Computed values

Formula & Symmetry & System & Theory & Remark & Result \\
\hline
quartz (silicon dioxide) & P3₂21, trigonal & nearest-neighbor Hf_Si–S_O pair, charge -1, spin 1/2, about C1 symmetry, nucleus: S with 1 Si at 2.06 Å and 1 Hf at 2.42 Å, part of the defect, 2.42 Å from the atom with the most spin & PBEsol on HSE06 geometries & this charge is never the stable one & quadrupole coupling eQVzz/h of ³³S -14.3 MHz; net spin on the atom (in its Voronoi cell) 0.116 electrons \\
cubic diamond (carbon) & - & nearest-neighbor B_C–S_C pair, charge 0, spin 1/2, about Cs symmetry, nucleus: S with 3 C at 1.70 to 1.76 Å and 1 B at 1.72 Å, part of the defect and with the most spin & r2SCAN on HSE06 geometries & the sign means little, as η is near 1 & quadrupole coupling eQVzz/h of ³³S 15.7 MHz \\
wurtzite AlN & P63mc & S on N's site next to Zn on Al's site, charge +1, spin 1/2, about Cs symmetry, nucleus: S with 3 Al at 2.19 to 2.27 Å and 1 Zn at 2.23 Å, part of the defect, 3.22 Å from the atom with the most spin & DD-PBE0 on HSE06 geometries & - & quadrupole coupling eQVzz/h of ³³S -3.79 MHz; net spin on the atom (in its Voronoi cell) 0.045 electrons \\
beta-gallia & - & S_O, charge +1, spin 1/2, on the O site with 3 Ga at a mean 1.91 Å, about C1 symmetry, nucleus: S with 3 Ga at 2.22 to 2.46 Å and 1 O at 2.54 Å, part of the defect and with the most spin & DD-PBE0 on HSE06 geometries & this charge is never the stable one & quadrupole coupling eQVzz/h of ³³S -32.5 MHz; net spin on the atom (in its Voronoi cell) 0.570 electrons \\
zinc-blende SiGe & F-43m & S on Si's site, an ordered alloy, charge +1, spin 1/2, about Td symmetry, nucleus: S with 4 Ge at 2.51 Å, part of the defect, 2.51 Å from the atom with the most spin & PBEsol on HSE06 geometries & - & quadrupole coupling eQVzz/h of ³³S 0.00 MHz; net spin on the atom (in its Voronoi cell) 0.063 electrons \\
zinc-blende boron nitride & - & nearest-neighbor C_N–S_N pair, charge +1, spin 1/2, about Cs symmetry, nucleus: S with 4 B at 1.79 to 1.81 Å, part of the defect, 2.5 Å from the atom with the most spin & r2SCAN on HSE06 geometries & - & quadrupole coupling eQVzz/h of ³³S -6.04 MHz; net spin on the atom (in its Voronoi cell) 0.086 electrons \\